Simulation summary

At the PBEsol on HSE06+D3(BJ) geometries level, the mean line of the regular Al atoms inside the amorphous Al2O3 in a stack of amorphous Al<sub>2</sub>O<sub>3</sub>/monolayer WSe<sub>2</sub> stack (remark: one small model of the interface; the frozen core made Al's shifts 12% off in test molecules) shows an atom-to-atom standard deviation σ of the Al 2p chemical shift (initial state) of 0.36 eV.

According to r2SCAN+rVV10, wurtzite-type GaN with zinc substituted on 4.17% and niobium on 2.08% of the cation sites (zero stress, one Ga<sub>45</sub>Zn<sub>2</sub>NbN<sub>48</sub> special quasirandom structure (SQS)) has an average Bader charge of Ga of 1.67 e, an average Bader charge of Zn of 1.12 e, an average Bader charge of Nb of 2.38 e and an average Bader charge of N of -1.66 e.

According to transition-state theory on ωB97M(2)//PBE0-D3(BJ) with Lindemann falloff, the gas-phase reaction Co(EtCp)2 → Co(EtCp)(CH3) + cyclo[C(CH2)CHCHCHCH] (remark: the same calculation in ωB97M-V missed its lab check on main-group rates; the saddle lies below the separated products; far from the other functionals; a ground state's spin is unsure; a bond opens before this saddle, over an unknown barrier; the products need a change of spin) has an upper-limit log10 k (k in s⁻¹) at 300 °C with 100 Pa of N<sub>2</sub> as bath gas of -14.7.

At the RPBE//rev-vdW-DF2 level, CHOH adsorbed on Si-terminated CoSi2(111) (remark: the same calculation in rev-vdW-DF2 missed its lab check) shows an energy of formation from CH<sub>4</sub>(g), H<sub>2</sub>O(g) and H<sub>2</sub>(g) of 2.16 eV.

According to optB88-vdW//rev-vdW-DF2, the reaction Co(iPr-amd)* + H* → Co* + HiPr-amd* on Co/Si-terminated CoSi(100) (HiPr-amd: N,N'-diisopropylacetamidine, iPr-amd: N,N'-diisopropylacetamidinate) (remark: the same calculation in rev-vdW-DF2 missed its lab check; only an estimate, as no saddle converged) has a barrier height from the separately adsorbed reactants of 1.86 eV.

According to B3LYP-D4/C-PCM, the fourth transition state in the aqueous cleavage of the Si-O bond of Si(OH)F2-OSiH3 (a cluster model of SiO2) by water (helped by HF) (3 further explicit waters, etchant at 1 mol/L, associative path; at this point: Si-O breaks) has a Si–O distance to the leaving group of 2.232 Å and an imaginary frequency magnitude of 144 cm-1.

At the B2GP-PLYP-D3(BJ)//ωB97X-D3(BJ) level, the gas-phase dissociation AsH2Ph → AsHPh + H (remark: not checked against measurements) shows a ΔE<sub>diss</sub>(0 K) of 2.93 eV.

At the DFT (r2SCAN) level, layered hexagonal (held flat) GaN with Y on 33.3% of the cation sites (clamped to the wurtzite phase's (0001) plane at -3% biaxial strain, one quasi-random Ga32Y16N48 cell) (remark: not checked against measurements) shows an energy relative to the wurtzite film of 398.5 meV per formula unit.

At the LAK ΔSCF on r2SCAN geometries level, an O atom (neighbours Zn at 1.90 Å (which has 3 O), Zn at 2.00 Å (4 O), In at 2.17 Å (5 O); 2.03 Å from the defect) at an O vacancy (charge +2; the missing O was bonded to 1 In and 3 Zn; nearest metals Zn at 2.2 Å, In at 2.2 Å, Zn at 2.4 Å, Zn at 2.5 Å and Zn at 3.3 Å) in amorphous InGaZnO<sub>4</sub> (remark: not checked against measurements; a learned potential made the glass; without the cell's charged background, about 0.2 eV higher per unit of positive charge) shows a ΔBE(O 1s) relative to the O mean in the defect-free film of 0.28 eV.

At the HSE06 (partly with r2SCAN force constants) + T-matrix and Boltzmann transport level, an iron-on-magnesium substitution (Fe<sub>Mg</sub>) in rock-salt MgO (1 × 10^20 defects per cm^3, each with charge +1 and 5 unpaired electrons, no phonon scattering by free carriers) (remark: the same calculation in r2SCAN missed its lab check on dopants that give free carriers; the defect's scattering is probably a little low; leaves out scattering by the defect's spin or reorientation) shows an average phonon-defect scattering rate at 2 THz due to force-constant changes only of 0.021 ns⁻¹, an average phonon-defect scattering rate at 3 THz due to force-constant changes only of 0.10 ns⁻¹, an average phonon-defect scattering rate at 4 THz due to force-constant changes only of 0.25 ns⁻¹, an average phonon-defect scattering rate at 6 THz due to force-constant changes only of 1.4 ns⁻¹, an average phonon-defect scattering rate at 8 THz due to force-constant changes only of 23 ns⁻¹ and an average phonon-defect scattering rate at 12 THz due to force-constant changes only of 84 ns⁻¹.

According to ωB97M-V//ωB97X-D3(BJ), the reactant complex of the gas-phase abstraction Pt(CH3)2(cod) + H → Pt(cyclo[CH2CH2CHCHCH2CHCHCH])(CH3)2 + H2 (doublet; cod: 1,5-cyclooctadiene) (remark: not checked against measurements) has an enthalpy minus the summed enthalpies of the isolated reactants, all at 298 K of -92.7 kJ mol⁻¹.

According to r2SCAN+rVV10 on rescaled r2SCAN geometries, one boron atom captured by a single vacancy in Ru (P6<sub>3</sub>/mmc, No. 194) (vacancies in thermal equilibrium, B<sub>2</sub>H<sub>6</sub> and H<sub>2</sub> partial pressures of 1 bar each, neglecting compound formation) (remark: not checked against measurements; beyond the dilute limit, so only a formal value) has a base-10 logarithm of the solid solubility of boron at 800 °C in atoms per matrix atom of -1.8.

At the DD-PBE0 on HSE06 geometries level, As on O's site in wurtzite ZnO (P63mc) (charge +1, spin 1, about C1 symmetry, nucleus: Zn with 3 O at 1.93 to 1.94 Å and 1 As at 2.47 Å, 2.47 Å from the atom with the most spin) shows a quadrupole coupling constant of ⁶⁷Zn of 40.4 MHz and a spin density integrated over the atom's Voronoi cell of 0.088 electrons.

According to r2SCAN+rVV10, HCOOH adsorbate on a hydroxylated Y<sub>2</sub>O<sub>3</sub>(111) surface (bixbyite structure) with a bridging OH coverage of 3.1 per nm² (undissociated, 0.52 molecules/nm²) (remark: at best metastable, as a reacted form is lower in r2SCAN+rVV10) has an adsorbate charge state from Bader charge analysis (net charge, electron gain negative) of -0.28 e and an adsorbate-induced shift of the vacuum level of 0.30 eV.

At the r2SCAN+rVV10 with HSE06 band edges level, O on As's site in In3AlAs4 (P-43m) (an ordered alloy, in the growth that favours it most, with chemical potentials relative to the elements of -5.29 eV for O and -0.72 eV for As) (remark: not checked against measurements) shows a formation energy E<sub>f</sub> of the defect with charge +1 for a Fermi level at the top of the valence band of 2.80 eV, a formation energy E<sub>f</sub> of the defect with charge 0 for a Fermi level at the top of the valence band of 3.61 eV, a formation energy E<sub>f</sub> of the defect with charge -1 for a Fermi level at the top of the valence band of 4.30 eV, a formation energy E<sub>f</sub> of the defect with charge -2 for a Fermi level at the top of the valence band of 6.18 eV and a formation energy for E<sub>F</sub> in the middle of the band gap of 3.32 eV.

At the r2SCAN+rVV10 level, one Ar atom in a-TiO<sub>2</sub> (closest guest–host pair Ar···O at 2.40 Å, in one cell's bottleneck, bounded by a ring of 5 Ti plus 5 O and centred 1.36 Å from the nearest atom of the glass without the guest) (remark: a learned potential made the glass) shows a hop distance over the barrier of 2.7 Å, a maximum displacement of any glass atom between the initial and final states of the hop of 1.3 Å, an E<sub>TS</sub> − E(shallower site) for that single hop at coarser settings of 0.45 eV and a single-hop migration barrier from the deeper site (coarser settings) of 1.16 eV.